compound & system & method & remark & change in adsorption energy from the clean surface (positive if weaker) [eV] \\
\hline
Mo((CH3)3CN)2Cl2 adsorbed on Mo(110) precovered with 14.3 Al per nm² & 1.75 nm² cell & r²SCAN+rVV10//rev-vdW-DF2 & the same calculation in rev-vdW-DF2 missed its lab check on clean surfaces; an adsorbed state may be short-lived; it may split as it lands; the clean surface was searched harder than the layer & 3.15 \\
atomic H adsorbed on Ru(10-15) precovered with 0.6 cymene per nm² & 1.69 nm² cell, cymene: p-cymene & r²SCAN+rVV10//rev-vdW-DF2 & the same calculation in rev-vdW-DF2 missed its lab check on clean surfaces; the search may have missed a lower arrangement of the layer; the clean surface's cell may differ in width & -0.08 \\
CH3 on RuAl(100), Al termination, precovered with 3.1 (Cp) per nm² & 1.61 nm² cell & RPBE//rev-vdW-DF2 & the same calculation in rev-vdW-DF2 missed its lab check on clean surfaces; the clean surface's cell may differ in width & 0.80 \\
Si2Cl6 on CoSi2(111), Si-terminated, precovered with acac (3.4 nm⁻²) & 1.49 nm² cell, acac: acetylacetonate & optB88-vdW//rev-vdW-DF2 & the same calculation in rev-vdW-DF2 missed its lab check on clean surfaces; the surface itself rearranges; the layer rearranges into a lower form than its reference; the layer has a lower arrangement that the search missed; the clean surface's cell may differ in width & 0.00 \\